According to scalar-relativistic r²SCAN, an isolated neutral Ge–Rh atom pair (lowest electronic state found, classical scattering by the repulsive part of the potential, Rh striking Ge at rest, by laboratory energy) (remark: not checked against measurements) has a nuclear stopping cross section at 242 eV of 504 eV Å², a nuclear stopping cross section at 725 eV of 978 eV Å², a nuclear stopping cross section at 2417 eV of 1770 eV Å² and a nuclear stopping cross section at 7251 eV of 2850 eV Å².
According to scalar-relativistic r²SCAN, an isolated pair of neutral Ar and Tl atoms (lowest electronic state found, classical scattering by the repulsive part of the potential, Tl striking Ar at rest, by laboratory energy) (remark: not checked against measurements) has a nuclear stopping cross section at 612 eV of 798 eV Å², a nuclear stopping cross section at 1835 eV of 1440 eV Å², a nuclear stopping cross section at 6116 eV of 2580 eV Å² and a nuclear stopping cross section at 18348 eV of 3980 eV Å².
At the scalar-relativistic r²SCAN level, an isolated neutral O–Au atom pair (lowest electronic state found, classical scattering by the repulsive part of the potential, O striking Au at rest, by laboratory energy) (remark: not checked against measurements) shows a nuclear stopping cross section at 108 eV of 45.0 eV Å², a nuclear stopping cross section at 324 eV of 83.3 eV Å², a nuclear stopping cross section at 1081 eV of 146 eV Å² and a nuclear stopping cross section at 3244 eV of 213 eV Å².
At the scalar-relativistic r²SCAN level, an isolated neutral Li–N atom pair (lowest electronic state found, classical scattering by the repulsive part of the potential, N striking Li at rest, by laboratory energy) (remark: not checked against measurements) shows a nuclear stopping cross section at 302 eV of 99.5 eV Å², a nuclear stopping cross section at 905 eV of 133 eV Å², a nuclear stopping cross section at 3018 eV of 150 eV Å² and a nuclear stopping cross section at 9055 eV of 123 eV Å².
According to scalar-relativistic r²SCAN, an isolated neutral Ta–W atom pair (lowest electronic state found, classical scattering by the repulsive part of the potential, Ta striking W at rest, by laboratory energy) (remark: not checked against measurements) has a nuclear stopping cross section at 198 eV of 487 eV Å², a nuclear stopping cross section at 595 eV of 1010 eV Å², a nuclear stopping cross section at 1984 eV of 2080 eV Å² and a nuclear stopping cross section at 5953 eV of 3730 eV Å².
According to scalar-relativistic r²SCAN, an isolated pair of neutral Cu and Pb atoms (lowest electronic state found, classical scattering by the repulsive part of the potential, Pb striking Cu at rest, by laboratory energy) (remark: not checked against measurements) has a nuclear stopping cross section at 426 eV of 721 eV Å², a nuclear stopping cross section at 1278 eV of 1410 eV Å², a nuclear stopping cross section at 4261 eV of 2640 eV Å² and a nuclear stopping cross section at 12782 eV of 4400 eV Å².
According to scalar-relativistic r²SCAN, an isolated neutral P–Te atom pair (lowest electronic state found, classical scattering by the repulsive part of the potential, Te striking P at rest, by laboratory energy) (remark: not checked against measurements) has a nuclear stopping cross section at 512 eV of 699 eV Å², a nuclear stopping cross section at 1536 eV of 1230 eV Å², a nuclear stopping cross section at 5120 eV of 2100 eV Å² and a nuclear stopping cross section at 15359 eV of 3000 eV Å².
According to scalar-relativistic r²SCAN, an isolated neutral Al–Pt atom pair (lowest electronic state found, classical scattering by the repulsive part of the potential, Pt striking Al at rest, by laboratory energy) (remark: not checked against measurements) has a nuclear stopping cross section at 823 eV of 680 eV Å², a nuclear stopping cross section at 2469 eV of 1270 eV Å², a nuclear stopping cross section at 8230 eV of 2210 eV Å² and a nuclear stopping cross section at 24691 eV of 3360 eV Å².
According to scalar-relativistic r²SCAN, an isolated neutral Ge–Rb atom pair (lowest electronic state found, classical scattering by the repulsive part of the potential, Ge striking Rb at rest, by laboratory energy) (remark: not checked against measurements) has a nuclear stopping cross section at 185 eV of 405 eV Å², a nuclear stopping cross section at 555 eV of 725 eV Å², a nuclear stopping cross section at 1850 eV of 1310 eV Å² and a nuclear stopping cross section at 5549 eV of 2060 eV Å².
According to scalar-relativistic r²SCAN, an isolated neutral Rh–Pt atom pair (lowest electronic state found, classical scattering by the repulsive part of the potential, Pt striking Rh at rest, by laboratory energy) (remark: not checked against measurements) has a nuclear stopping cross section at 290 eV of 663 eV Å², a nuclear stopping cross section at 869 eV of 1330 eV Å², a nuclear stopping cross section at 2896 eV of 2660 eV Å² and a nuclear stopping cross section at 8687 eV of 4530 eV Å².
At the scalar-relativistic r²SCAN level, an isolated neutral H–Bi atom pair (lowest electronic state found, classical scattering by the repulsive part of the potential, Bi striking H at rest, by laboratory energy) (remark: not checked against measurements) shows a nuclear stopping cross section at 20832 eV of 266 eV Å², a nuclear stopping cross section at 62497 eV of 387 eV Å², a nuclear stopping cross section at 208322 eV of 498 eV Å² and a nuclear stopping cross section at 624965 eV of 542 eV Å².
At the scalar-relativistic r²SCAN level, an isolated neutral Sb–I atom pair (lowest electronic state found, classical scattering by the repulsive part of the potential, I striking Sb at rest, by laboratory energy) (remark: not checked against measurements) shows a nuclear stopping cross section at 204 eV of 611 eV Å², a nuclear stopping cross section at 613 eV of 1160 eV Å², a nuclear stopping cross section at 2042 eV of 2190 eV Å² and a nuclear stopping cross section at 6127 eV of 3490 eV Å².
At the scalar-relativistic r²SCAN level, an isolated neutral H–Kr atom pair (lowest electronic state found, classical scattering by the repulsive part of the potential, H striking Kr at rest, by laboratory energy) (remark: not checked against measurements) shows a nuclear stopping cross section at 101 eV of 2.41 eV Å², a nuclear stopping cross section at 304 eV of 3.09 eV Å², a nuclear stopping cross section at 1012 eV of 3.47 eV Å² and a nuclear stopping cross section at 3036 eV of 3.31 eV Å².
At the scalar-relativistic r²SCAN level, an isolated neutral He–Ga atom pair (lowest electronic state found, classical scattering by the repulsive part of the potential, Ga striking He at rest, by laboratory energy) (remark: not checked against measurements) shows a nuclear stopping cross section at 1842 eV of 247 eV Å², a nuclear stopping cross section at 5526 eV of 346 eV Å², a nuclear stopping cross section at 18419 eV of 443 eV Å² and a nuclear stopping cross section at 55258 eV of 483 eV Å².
At the scalar-relativistic r²SCAN level, an isolated neutral N–Cd atom pair (lowest electronic state found, classical scattering by the repulsive part of the potential, N striking Cd at rest, by laboratory energy) (remark: not checked against measurements) shows a nuclear stopping cross section at 112 eV of 60.7 eV Å², a nuclear stopping cross section at 337 eV of 106 eV Å², a nuclear stopping cross section at 1125 eV of 177 eV Å² and a nuclear stopping cross section at 3374 eV of 237 eV Å².
According to scalar-relativistic r²SCAN, an isolated neutral Fe–Tl atom pair (lowest electronic state found, classical scattering by the repulsive part of the potential, Tl striking Fe at rest, by laboratory energy) (remark: not checked against measurements) has a nuclear stopping cross section at 466 eV of 745 eV Å², a nuclear stopping cross section at 1398 eV of 1390 eV Å², a nuclear stopping cross section at 4660 eV of 2580 eV Å² and a nuclear stopping cross section at 13979 eV of 4290 eV Å².
According to scalar-relativistic r²SCAN, an isolated neutral Pd–Sb atom pair (lowest electronic state found, classical scattering by the repulsive part of the potential, Sb striking Pd at rest, by laboratory energy) (remark: not checked against measurements) has a nuclear stopping cross section at 214 eV of 567 eV Å², a nuclear stopping cross section at 643 eV of 1120 eV Å², a nuclear stopping cross section at 2144 eV of 2090 eV Å² and a nuclear stopping cross section at 6432 eV of 3430 eV Å².
At the scalar-relativistic r²SCAN level, an isolated neutral Fe–As atom pair (lowest electronic state found, classical scattering by the repulsive part of the potential, Fe striking As at rest, by laboratory energy) (remark: not checked against measurements) shows a nuclear stopping cross section at 175 eV of 311 eV Å², a nuclear stopping cross section at 524 eV of 586 eV Å², a nuclear stopping cross section at 1745 eV of 1030 eV Å² and a nuclear stopping cross section at 5236 eV of 1550 eV Å².
According to scalar-relativistic r²SCAN, an isolated neutral Fe–Br atom pair (lowest electronic state found, classical scattering by the repulsive part of the potential, Fe striking Br at rest, by laboratory energy) (remark: not checked against measurements) has a nuclear stopping cross section at 170 eV of 308 eV Å², a nuclear stopping cross section at 510 eV of 581 eV Å², a nuclear stopping cross section at 1699 eV of 1040 eV Å² and a nuclear stopping cross section at 5097 eV of 1570 eV Å².
According to scalar-relativistic r²SCAN, an isolated pair of neutral B and P atoms (lowest electronic state found, classical scattering by the repulsive part of the potential, B striking P at rest, by laboratory energy) (remark: not checked against measurements) has a nuclear stopping cross section at 135 eV of 91.6 eV Å², a nuclear stopping cross section at 405 eV of 133 eV Å², a nuclear stopping cross section at 1349 eV of 180 eV Å² and a nuclear stopping cross section at 4047 eV of 189 eV Å².
At the scalar-relativistic r²SCAN level, an isolated neutral Te–I atom pair (lowest electronic state found, classical scattering by the repulsive part of the potential, Te striking I at rest, by laboratory energy) (remark: not checked against measurements) shows a nuclear stopping cross section at 201 eV of 616 eV Å², a nuclear stopping cross section at 602 eV of 1160 eV Å², a nuclear stopping cross section at 2005 eV of 2170 eV Å² and a nuclear stopping cross section at 6016 eV of 3450 eV Å².
At the scalar-relativistic r²SCAN level, an isolated pair of neutral Zn and Cs atoms (lowest electronic state found, classical scattering by the repulsive part of the potential, Zn striking Cs at rest, by laboratory energy) (remark: not checked against measurements) shows a nuclear stopping cross section at 149 eV of 308 eV Å², a nuclear stopping cross section at 448 eV of 575 eV Å², a nuclear stopping cross section at 1492 eV of 1080 eV Å² and a nuclear stopping cross section at 4476 eV of 1700 eV Å².
At the scalar-relativistic r²SCAN level, an isolated neutral Be–Xe atom pair (lowest electronic state found, classical scattering by the repulsive part of the potential, Xe striking Be at rest, by laboratory energy) (remark: not checked against measurements) shows a nuclear stopping cross section at 1557 eV of 544 eV Å², a nuclear stopping cross section at 4671 eV of 832 eV Å², a nuclear stopping cross section at 15568 eV of 1200 eV Å² and a nuclear stopping cross section at 46705 eV of 1450 eV Å².
At the scalar-relativistic r²SCAN level, an isolated neutral Co–Kr atom pair (lowest electronic state found, classical scattering by the repulsive part of the potential, Co striking Kr at rest, by laboratory energy) (remark: not checked against measurements) shows a nuclear stopping cross section at 170 eV of 310 eV Å², a nuclear stopping cross section at 511 eV of 584 eV Å², a nuclear stopping cross section at 1703 eV of 1080 eV Å² and a nuclear stopping cross section at 5110 eV of 1640 eV Å².